DFT results

When the gas-phase reaction CH2NCCH → CH2N + CHC is calculated with a collision-limit estimate on ωB97M-V//PBE0-D3(BJ) with Lindemann falloff (remark: not checked against measurements), the log10 of the upper-bound rate coefficient in s⁻¹ (300 °C, 100 Pa N$_2$ buffer gas) is -23.8.
When the gas-phase reaction SiBr3I → SiBr2I + Br is calculated with a collision-limit estimate on ωB97M-V//PBE0-D3(BJ) with Lindemann falloff (remark: not checked against measurements), the log10 of the upper-bound rate coefficient in s⁻¹ (300 °C, 100 Pa N$_2$ buffer gas) is -16.0.
We ran a collision-limit estimate on ωB97M(2)//PBE0-D3(BJ) with Lindemann falloff on the gas-phase reaction Al(CH3CH(CH2)CH3)2F → Al(CH3CH(CH2)CH3)F + CH3CH(CH2)CH3 (remark: not checked against measurements) and found that its log10 of the upper-bound rate coefficient in s⁻¹ (300 °C, 100 Pa N$_2$ buffer gas) is -10.1.
We ran a collision-limit estimate on r2SCAN-D4//PBE0-D3(BJ) with Lindemann falloff on the gas-phase reaction AlH2(CH2CHCH2) → AlH(CH2CHCH2) + H (remark: not checked against measurements) and found that its log10 of the upper-bound rate coefficient in s⁻¹ (300 °C, 100 Pa N$_2$ buffer gas) is -12.8.
When the gas-phase reaction SiBr2 → SiBr + Br is calculated with a collision-limit estimate on ωB97M(2)//PBE0-D3(BJ) with Lindemann falloff (remark: not checked against measurements), the log10 of the upper-bound rate coefficient in s⁻¹ (300 °C, 100 Pa N$_2$ buffer gas) is -23.0.
We ran a collision-limit estimate on r2SCAN-D4//PBE0-D3(BJ) with Lindemann falloff on the gas-phase reaction Al(CH3)2Br → Al(CH3)2 + Br (remark: not checked against measurements) and found that its log10 of the upper-bound rate coefficient in s⁻¹ (300 °C, 100 Pa N$_2$ buffer gas) is -23.6.
We ran a collision-limit estimate on ωB97M-V//PBE0-D3(BJ) with Lindemann falloff on the gas-phase reaction Ru(cymene)(chd) → Ru(cymene) + chd (chd: 1,3-cyclohexadiene, cymene: p-cymene) (remark: not checked against measurements; unsure, as CCSD(T) disagrees; the products need a change of spin) and found that its log10 of the upper-bound rate coefficient in s⁻¹ (300 °C, 100 Pa N$_2$ buffer gas) is -9.9.
We ran a collision-limit estimate on PBE0-D3(BJ) with Lindemann falloff on the gas-phase reaction Al(C2H5)2(MeCp) → Al(C2H5)2 + MeCp (remark: not checked against measurements) and found that its log10 of the upper-bound rate coefficient in s⁻¹ (300 °C, 100 Pa N$_2$ buffer gas) is -8.5.
When the gas-phase reaction N2 → 2 N is calculated with a collision-limit estimate on CCSD(T)//PBE0-D3(BJ) with Lindemann falloff (remark: not checked against measurements), the log10 of the upper-bound rate coefficient in s⁻¹ (300 °C, 100 Pa N$_2$ buffer gas) is -76.9.
We ran a collision-limit estimate on PBE0-D3(BJ) with Lindemann falloff on the gas-phase reaction Al(dmap)Cl2 → Al(dmap)Cl + Cl (dmap: 1-dimethylamino-2-propoxide) (remark: not checked against measurements) and found that its log10 of the upper-bound rate coefficient in s⁻¹ (300 °C, 100 Pa N$_2$ buffer gas) is -29.6.
When the gas-phase reaction CH3CH(CH3)OH → CH3CHOH + CH3 is calculated with a collision-limit estimate on ωB97M(2)//PBE0-D3(BJ) with Lindemann falloff (remark: not checked against measurements), the log10 of the upper-bound rate coefficient in s⁻¹ (300 °C, 100 Pa N$_2$ buffer gas) is -14.3.
When the gas-phase reaction AlH3(N(CH3)3) → AlH3 + N(CH3)3 is calculated with a collision-limit estimate on r2SCAN-D4//PBE0-D3(BJ) with Lindemann falloff (remark: not checked against measurements), the log10 of the upper-bound rate coefficient in s⁻¹ (300 °C, 100 Pa N$_2$ buffer gas) is 4.1.
When the gas-phase reaction AlH2(MeCp) → AlH3 + cyclo[C(CH2)CHCHCHCH] is calculated with transition-state theory on r2SCAN-D4//PBE0-D3(BJ) with Lindemann falloff (remark: the same calculation in ωB97M-V missed its lab check on main-group rates; the saddle lies below the separated products; a bond opens before this saddle, over an unknown barrier), the log10 of the upper-bound rate coefficient in s⁻¹ (300 °C, 100 Pa N$_2$ buffer gas) is -3.3.
When the gas-phase reaction Al(iPr-amd)Cl2 → AlHCl2 + CH3CH(CH3)NC(CH3)NC(CH3)CH3 (iPr-amd: N,N'-diisopropylacetamidinate) is calculated with transition-state theory on CCSD(T)//PBE0-D3(BJ) with Lindemann falloff (remark: the same calculation in ωB97M-V missed its lab check on main-group rates; the saddle lies below the separated products; a bond opens before this saddle, over an unknown barrier), the log10 of the upper-bound rate coefficient in s⁻¹ (300 °C, 100 Pa N$_2$ buffer gas) is -7.8.
We ran a collision-limit estimate on ωB97M-V//PBE0-D3(BJ) with Lindemann falloff on the gas-phase reaction Al(CH3CH(CH2)CH3)2(CH2CHCH2) → Al(CH3CH(CH2)CH3)2 + CH2CHCH2 (remark: not checked against measurements) and found that its log10 of the upper-bound rate coefficient in s⁻¹ (300 °C, 100 Pa N$_2$ buffer gas) is -7.7.
When the gas-phase reaction Al(N(CH3)2)2(dmap) → Al(N(CH3)2)2 + dmap (dmap: 1-dimethylamino-2-propoxide) is calculated with a collision-limit estimate on PBE0-D3(BJ) with Lindemann falloff (remark: not checked against measurements), the log10 of the upper-bound rate coefficient in s⁻¹ (300 °C, 100 Pa N$_2$ buffer gas) is -27.0.
We ran a collision-limit estimate on ωB97M-V//PBE0-D3(BJ) with Lindemann falloff on the gas-phase reaction dmbd → CH3C(CH2)CCH2 + CH3 (dmbd: 2,3-dimethylbutadiene) (remark: not checked against measurements) and found that its log10 of the upper-bound rate coefficient in s⁻¹ (300 °C, 100 Pa N$_2$ buffer gas) is -14.6.
When the gas-phase reaction MoF4 → MoF3 + F is calculated with a collision-limit estimate on ωB97M-V//PBE0-D3(BJ) with Lindemann falloff (remark: not checked against measurements), the log10 of the upper-bound rate coefficient in s⁻¹ (300 °C, 100 Pa N$_2$ buffer gas) is -23.2.
We ran a collision-limit estimate on r2SCAN-D4//PBE0-D3(BJ) with Lindemann falloff on the gas-phase reaction CH2C(OH)CHCO → CH2C(CH)OH + CO (remark: not checked against measurements; a species has a lower, rearranged form; the products need a change of spin) and found that its log10 of the upper-bound rate coefficient in s⁻¹ (300 °C, 100 Pa N$_2$ buffer gas) is -8.2.
We ran a collision-limit estimate on ωB97M-V//PBE0-D3(BJ) with Lindemann falloff on the gas-phase reaction SiI(CH3)3 → Si(CH3)3 + I (remark: not checked against measurements) and found that its log10 of the upper-bound rate coefficient in s⁻¹ (300 °C, 100 Pa N$_2$ buffer gas) is -14.0.
When the gas-phase reaction Rh(cod)Cp → Rh(cyclo[CH2CH2CHCHCH2CHCHCH])Cp + H (cod: 1,5-cyclooctadiene) is calculated with a collision-limit estimate on CCSD(T)//PBE0-D3(BJ) with Lindemann falloff (remark: not checked against measurements), the log10 of the upper-bound rate coefficient in s⁻¹ (300 °C, 100 Pa N$_2$ buffer gas) is -17.0.
We ran a collision-limit estimate on r2SCAN-D4//PBE0-D3(BJ) with Lindemann falloff on the gas-phase reaction BH2N(CH3)2 → BH2NCH3 + CH3 (remark: not checked against measurements) and found that its log10 of the upper-bound rate coefficient in s⁻¹ (300 °C, 100 Pa N$_2$ buffer gas) is -9.7.
We ran a collision-limit estimate on PBE0-D3(BJ) with Lindemann falloff on the gas-phase reaction AlH2Cp → AlH2 + Cp (remark: not checked against measurements) and found that its log10 of the upper-bound rate coefficient in s⁻¹ (300 °C, 100 Pa N$_2$ buffer gas) is -11.4.
We ran transition-state theory on ωB97M-V//PBE0-D3(BJ) with Lindemann falloff on the gas-phase reaction Al(Me-amd)(CH3)2 → Al(CH3)3 + CH3NCNCH3 (Me-amd: N,N'-dimethylacetamidinate) (remark: this method missed its lab check on main-group rates; the saddle lies below the separated products; a bond opens before this saddle, over an unknown barrier) and found that its log10 of the upper-bound rate coefficient in s⁻¹ (300 °C, 100 Pa N$_2$ buffer gas) is -9.5.
When the gas-phase reaction Al(hfac)Cl2 → Al(hfac)Cl + Cl (hfac: hexafluoroacetylacetonate) is calculated with a collision-limit estimate on ωB97M(2)//PBE0-D3(BJ) with Lindemann falloff (remark: not checked against measurements), the log10 of the upper-bound rate coefficient in s⁻¹ (300 °C, 100 Pa N$_2$ buffer gas) is -23.3.
When the gas-phase reaction CHCCHCO → CHCCH + CO is calculated with a collision-limit estimate on ωB97M(2)//PBE0-D3(BJ) with Lindemann falloff (remark: not checked against measurements; the products need a change of spin), the log10 of the upper-bound rate coefficient in s⁻¹ (300 °C, 100 Pa N$_2$ buffer gas) is -5.2.
When the gas-phase reaction WOBr → WO + Br is calculated with a collision-limit estimate on PBE0-D3(BJ) with Lindemann falloff (remark: not checked against measurements; spin-orbit coupling is treated only roughly; a ground state's spin is unsure), the log10 of the upper-bound rate coefficient in s⁻¹ (300 °C, 100 Pa N$_2$ buffer gas) is -26.5.
When the gas-phase reaction Al(C2H5)2(EtCp) → Al(C2H5)2 + EtCp is calculated with a collision-limit estimate on ωB97M(2)//PBE0-D3(BJ) with Lindemann falloff (remark: not checked against measurements), the log10 of the upper-bound rate coefficient in s⁻¹ (300 °C, 100 Pa N$_2$ buffer gas) is -10.2.
When the gas-phase reaction CH3CH(OH)CH2NCH2 → CH3CHOH + CH2NCH2 is calculated with a collision-limit estimate on ωB97M(2)//PBE0-D3(BJ) with Lindemann falloff (remark: not checked against measurements), the log10 of the upper-bound rate coefficient in s⁻¹ (300 °C, 100 Pa N$_2$ buffer gas) is -9.5.
We ran a collision-limit estimate on ωB97M(2)//PBE0-D3(BJ) with Lindemann falloff on the gas-phase reaction RhF6 → RhF5 + F (remark: not checked against measurements) and found that its log10 of the upper-bound rate coefficient in s⁻¹ (300 °C, 100 Pa N$_2$ buffer gas) is -0.9.
We ran a collision-limit estimate on PBE0-D3(BJ) with Lindemann falloff on the gas-phase reaction CHCCCH → CHCCC + H (remark: not checked against measurements) and found that its log10 of the upper-bound rate coefficient in s⁻¹ (300 °C, 100 Pa N$_2$ buffer gas) is -31.1.
When the gas-phase reaction cyclo[C(CH3)CH2CH2CH2CH2CH] → cyclo[C(CH3)CHCH2CH2CH2CH] + H is calculated with a collision-limit estimate on ωB97M-V//PBE0-D3(BJ) with Lindemann falloff (remark: not checked against measurements), the log10 of the upper-bound rate coefficient in s⁻¹ (300 °C, 100 Pa N$_2$ buffer gas) is -14.7.